Task: estimate the rev-vdW-DF2 result for TiCl$_4$ on O-terminated TiN(111), with 1 ML O in the next-layer N sites and 1/3 of the O atoms capped by H (coverage 1.08 × 10¹⁴ cm⁻², molecular state) (remark: an idealized termination).
Answer: shortest adsorbate–surface Ti–O distance 1.91 angstrom

Q: What does r2SCAN+rVV10 give for Ti(NMe2)4 adsorbed on amorphous InGaZnO4 with 6.9 OH per nm² (coverage 0.86 × 10¹⁴ cm⁻², molecular state) (remark: one small patch, and a learned potential made the glass; the surface is metastable, as it has a lower form)?
A: The shortest adsorbate–surface Ti–O distance is 2.07 angstrom, the shortest adsorbate–surface N–Ga distance is 1.99 angstrom, the closest H···N hydrogen-bonding contact, surface O-H as donor is 1.88 angstrom, the largest Ti-N bond length change upon adsorption is 0.257 angstrom, the largest C-N bond length change upon adsorption is 0.025 angstrom and the largest C-H bond length change upon adsorption is -0.012 angstrom.

Task: estimate the r2SCAN+rVV10 result for TiF$_4$ adsorbed on the clean anatase TiO$_2$(101) surface (coverage 0.86 × 10¹⁴ cm⁻², molecular state).
Answer: shortest adsorbate–surface Ti–O distance 2.18 angstrom, shortest adsorbate–surface F–Ti distance 2.13 angstrom and largest Ti-F bond length change upon adsorption 0.141 angstrom

Q: What does vdW-DF2 give for Ti(NMe2)4 adsorbed on Mo(110), with half a layer of O in threefold hollows (2×1) (coverage 0.89 per nm², intact) (remark: at best metastable, as a reacted form is lower in r2SCAN+rVV10)?
A: The shortest adsorbate–surface Ti–O distance is 2.04 angstrom.

Task: estimate the vdW-DF2 result for TiBr$_4$ on a (2×2)-O overlayer at hcp hollows on Ru(0001), θ_O = 1/4 ML (coverage 0.99 × 10¹⁴ cm⁻², molecular state) (remark: partly dissociated, with a bond stretched by over 18%; at best metastable, as a reacted form is lower in r2SCAN+rVV10; a bond of the surface opens).
Answer: shortest adsorbate–surface Ti–O distance 1.80 angstrom

Task: estimate the r2SCAN+rVV10 result for Ti(OMe)4 adsorbed on hydroxylated α-Al2O3(0001), with 15.3 bridging OH per nm² (coverage 0.73 × 10¹⁴ cm⁻², molecular state).
Answer: shortest adsorbate–surface Ti–O distance 2.24 angstrom, shortest hydrogen bond donated by surface O-H groups, H···O distance 1.74 angstrom, largest Ti-O bond length change upon adsorption 0.069 angstrom and largest C-O bond length change upon adsorption 0.010 angstrom